Simulation summary

crystal & space group & system & method & remark & result \\
\hline
dicalcium hexaborate & P2_1/c, no. 14 & B-site vacancy, site 4e at 0.2 0.24 0.31, in the growth that favours it most & r2SCAN with HSE06 band edges & further charges may be stable & ΔEf(q = -3) with the Fermi energy at the VBM 13.16 eV \\
Gd3CI3(10-1) surface & P2_1/m, no. 11 & terminated by 2 I over Gd & r2SCAN+rVV10 & - & mean in-plane tensile surface stress -0.1 N/m \\
SrAgP & P63/mmc & Sr on Ag's site & DD-RSH-CAM & - & (+/0) level relative to the valence band maximum 0.85 eV; (+/0) level's depth below the conduction band minimum 0.00 eV \\
Ca2Pt3O8(20-25) surface & R-3m, no. 166 & terminated by Ca over O, from the bulk band edges & HSE06 & - & EA 2.6 eV \\
Ba5LaO6 & C2/m, no. 12 & - & r²SCAN & - & distance between the nearest lanthanum and oxygen atoms 2.50 angstrom; distance between the nearest barium and oxygen atoms 2.71 angstrom \\
Sc3Zn5(114) surface & I4/mmm, no. 139 & terminated by Sc2Zn3 over ScZn2 & r²SCAN & - & displacement of surface scandium atoms away from the middle of the slab 0.07 angstrom \\
SrCoSi(001) surface & P4/nmm, no. 129 & terminated by Sr over Si & r2SCAN+rVV10 & - & cleavage energy 55.5 meV/Å^2; mean in-plane tensile surface stress 0.0 N/m \\
strontium cobalt tungstate(010) surface & P2_1/c, no. 14 & terminated by O over O & r2SCAN+U & - & specific surface energy 1.1 J m-2 \\
Sc3S4 & C2/m, no. 12 & dilute Mn impurity & r²SCAN & it replaces Sc; with a chemical potential of -2.62 eV for the replaced atom & solution enthalpy referenced to the pure solute element -0.15 eV \\
tetragonal erbium digermanate & - & antisite Er on the Ge sublattice & r2SCAN with HSE06 band edges & further charges may be stable & ZPL energy for electron capture by the 0 charge state 3.62 eV; relaxation energy E_rel (electron capture, initial charge 0) 1.39 eV; average vibrational quantum for electron capture by a centre of charge 0 60 meV; Huang–Rhys factor (lower bound) for electron capture in the 0 charge state 23.1; classical barrier height Eb for radiationless electron capture at defect charge 0 0.89 eV; luminescence peak if a centre of charge 0 captures an electron radiatively 2.22 eV \\
Ca11Al14O32 & C2, no. 5 & O-site vacancy, site 4c at 0.22 0.3 0.63, in the growth that favours it most & r2SCAN with HSE06 band edges & further charges may be stable & energy of defect formation with the Fermi level at the gap centre -0.42 eV \\
half-Heusler zirconium nickel stannide & F-43m, no. 216 & Zr-site vacancy & r2SCAN with HSE06 band edges & further charges may be stable & number of unpaired spins in charge state 0 2; number of unpaired spins in charge state -1 3; number of unpaired spins in charge state -2 2 \\
Sr4Hf3SnO12 & P-1, no. 2 & Li replacing Sr, site 2i at 0.01 0.52 0.25 & r2SCAN with HSE06 band edges & - & photoluminescence linewidth at room temperature for recombination of a conduction-band electron with the defect in charge state 0 0.65 eV \\
KErO2 & R-3m, no. 166 & native O interstitial & r2SCAN with HSE06 band edges & - & number of unpaired spins in charge state +2 2; number of unpaired spins in charge state +1 1; number of unpaired spins in charge state 0 0.00; number of unpaired spins in charge state -1 1; number of unpaired spins in charge state -2 0.00 \\
Ca2In(101) surface & Pnma, no. 62 & terminated by In over Ca and Ca & r²SCAN & - & displacement of surface indium atoms away from the middle of the slab -0.17 angstrom \\
BaSc4Si5O17(010) surface & P2_1/m, no. 11 & terminated by a half layer of O over ScO & r²SCAN & - & specific surface energy 1.4 J m-2 \\
Cu2InAlS4 & I-4, no. 82 & Mg replacing Cu, site 2c at 0 0.5 0.25 & HSE06 & - & (+/0) level relative to the valence band maximum 2.03 eV; (+/0) level's depth below the conduction band minimum 0.03 eV \\
epsilon-silver vanadium oxide & - & Ti replacing vanadium, site 4i at 0.15 0 0.15 & HSE06 & - & (+/-) level relative to the valence band maximum 0.56 eV; (+/-) level's depth below the conduction band minimum 1.33 eV \\
Cu2NiMn3O8(0001) surface & R-3m, no. 166 & terminated by a half layer of Ni over Cu & r²SCAN & - & mean in-plane tensile surface stress -1.0 N/m \\
hafnium zirconate & P-1, no. 2 & neutral O-site vacancy, site 2i at 0.05 0.76 0.98, O-rich & r²SCAN & - & defect formation energy 6.6 eV \\
Mg14CdZnO16 & Pmmm & (100) surface, ending in Mg8O8 over Mg6CdZnO8, from the bulk band edges & HSE06 & - & EA 0.7 eV \\
sillenite Bi12GeO20 & - & neutral O-site vacancy, site 24f at 0.01 0.37 0.25, O-rich & r²SCAN & - & formation energy before relaxation 3.61 eV; change in total magnetic moment 0.0 μ_B \\
K3(CO3)F & R-3c, no. 167 & O-site vacancy & r2SCAN with HSE06 band edges & further charges may be stable & photoluminescence linewidth at room temperature for recombination of a conduction-band electron with the defect in charge state +1 0.96 eV \\
HfZrMnRh(101) surface & P4mm, no. 99 & terminated by Mn over Zr & r²SCAN & - & work function Φ 3.9 eV \\
Pb2SeBr2 & R-3m & - & r2SCAN+rVV10 & - & mean atomic volume 33 Å3/atom \\
alpha-Si3N4 & P31c & Si on N's site, site 2a at 0 0 0.29 & HSE06 & further charges may be stable & (+/0) level relative to the valence band maximum 3.96 eV; (+/0) level's depth below the conduction band minimum 2.17 eV; (0/-) level relative to the valence band maximum 4.30 eV; (0/-) level's depth below the conduction band minimum 1.84 eV \\
romarchite (tin(II) oxide) & - & Ga replacing Sn complexed with a Sn-site vacancy & HSE06 & - & binding energy Eb (energy released on pairing) for p-type limit, EF = Ev 0.95 eV; binding energy Eb (energy released on pairing) for EF = Ev + Eg/2 0.73 eV; binding energy Eb (energy released on pairing) for n-type limit, EF = Ec 0.12 eV; binding energy Eb (energy released on pairing) for neutral defects 1.12 eV \\
SrRh2O6 & P-31m & (10-10) surface, ending in half a plane of SrO2 over Rh & r²SCAN & - & theoretical E_gap at the surface 0.00 eV \\
monoclinic zirconium(IV) oxide & - & Cl replacing O complexed with Nb replacing Zr & HSE06 & - & (4+/2+) level relative to the valence band maximum 0.41 eV; (4+/2+) level's depth below the conduction band minimum 4.80 eV; (2+/+) level relative to the valence band maximum 3.40 eV; (2+/+) level's depth below the conduction band minimum 1.81 eV; (+/0) level relative to the valence band maximum 3.93 eV; (+/0) level's depth below the conduction band minimum 1.28 eV \\
Hg2GeO4 & Fddd, no. 70 & Al replacing Ge & r2SCAN+rVV10 with HSE06 band edges & further charges may be stable & number of unpaired spins in charge state 0 1; number of unpaired spins in charge state -1 0.00 \\
ZnF2 & Pbcn & (001) surface, ending in F over Zn, from the bulk band edges & HSE06 & - & ionization potential (IP) 10.2 eV \\
Cd2Ge2AsP3(11-1) surface & C2, no. 5 & terminated by As over CdGe, from the bulk band edges & HSE06 & - & ionization potential (IP) 5.5 eV \\